{"compound": "K2CdSnS3Se", "space_group": "Cm", "method": "r2SCAN+D3(BJ)", "remark": "doubtful: it includes the strain energy of another functional's geometry", "ΔHf [eV/atom]": -1.01}
{"compound": "GaAlSb2", "space_group": "Pmm2", "method": "DFT-PBEsol", "remark": "doubtful", "mean electronic dielectric constant ε∞": 14.81, "long-wavelength index of refraction (isotropic average)": 3.848}
{"compound": "tetragonal intermetallic YAg₂Zn₂", "space_group": "No. 139", "method": "LDA+U+SOC", "N(E) within ~0.2 eV of EF [states/eV per atom]": 0.538}
{"compound": "orthorhombic In₃BSbAs₃", "space_group": "No. 38", "method": "PET-OMat-S (machine-learned potential)", "G_Hill [GPa]": 28.60, "polycrystalline Young's modulus (Hill) [GPa]": 72.86, "polycrystalline Poisson's ratio ν (Hill average)": 0.274, "Vickers hardness (empirical model) [GPa]": 4.319, "aggregate compressional wave velocity VP [km/s]": 4.096, "transverse wave speed cT in a polycrystalline solid [km/s]": 2.287}
{"compound": "rhombohedral molybdenum tantalum vanadium carbide (MoTa₂VC₃)", "space_group": "No. 160", "method": "DFT-HSE06", "theoretical energy band gap [eV]": 0.00}
{"compound": "rhombohedral Hf₃Si₄C₇", "space_group": "No. 160", "method": "SevenNet-0 (machine-learned potential)", "elastic tensor component C44 [GPa]": 32.42, "polycrystalline Poisson's ratio ν (Hill average)": 0.357, "aggregate compressional wave velocity VP [km/s]": 6.298, "transverse wave speed cT in a polycrystalline solid [km/s]": 2.973, "Debye temperature (elastic) [K]": 427.8}
{"compound": "CuAu-ordered Ga₀.₅Al₀.₅As", "method": "DFT-r2SCAN", "remark": "doubtful: two programs disagree under PBEsol", "lattice thermal conductivity in the c direction at 300 K [W m-1 K-1]": 40.78, "experiment": "Ga0.5Al0.5As (alloy, F-43m): thermal conductivity 11 W/(m K) (alloy)"}
{"compound": "hexagonal zirconium aluminum carbide (Zr₂AlC)", "space_group": "No. 194", "system": "same cell size and shape as Ta₂AlC", "method": "DFT-PBEsol", "ρ(300 K) [μΩ·cm]": 42.4}
{"compound": "rhombohedral scandium lead tin oxide (Sc₂PbSnO₆)", "space_group": "No. 146", "system": "under biaxial strain of +1% in the (0001) plane", "method": "DFT-PBEsol", "ΔE vs. the undeformed cell [meV/atom]": 2.357, "average in-plane stress (tensile positive) [GPa]": 2.900}
{"compound": "tetragonal beryllium gold vanadium oxide (BeAuVO₄)", "space_group": "No. 82", "method": "DFT (LDA)", "average volume per atom [Å³/atom]": 12.2}
{"compound": "tetragonal intermetallic W₄Ru", "space_group": "No. 139", "method": "DFT (LDA)", "remark": "doubtful: it includes the strain energy of another functional's geometry", "ΔHf [eV/atom]": 0.19}
{"compound": "tetragonal Ga₆ZnSiN₈", "space_group": "No. 111", "method": "PET-MAD-S 1.6 (machine-learned potential)", "elastic tensor component C44 [GPa]": 158.6, "polycrystalline Poisson's ratio ν (Hill average)": 0.255, "aggregate compressional wave velocity VP [km/s]": 7.623, "transverse wave speed cT in a polycrystalline solid [km/s]": 4.370, "Debye temperature (elastic) [K]": 647.4}
{"compound": "trigonal TlAgGeCl₆", "space_group": "No. 149", "method": "AM05", "electron effective mass [m₀]": 1.29}
{"compound": "rhombohedral H₄PbNCl₃", "space_group": "No. 146", "system": "+1.12% shear deformation between [11̄00] and [0001]", "method": "CHGNet 0.3.0+D3(BJ) (machine-learned potential)", "ΔE vs. the undeformed cell [meV/atom]": 0.049, "tangential stress [GPa]": 0.067}
{"compound": "Al4N3P", "space_group": "P3m1", "system": "at 9 GPa", "method": "DFT-PBEsol", "lowest ω_opt(Γ) (< 0 if imaginary) [cm⁻¹]": 83.31}
{"compound": "hexagonal intermetallic TaCu₃", "space_group": "No. 187", "method": "DFT-r2SCAN", "in-plane ρλ product [10⁻¹⁶ Ω m²]": 7.300, "ρ × λ parallel to the c axis [10⁻¹⁶ Ω m²]": 13.39}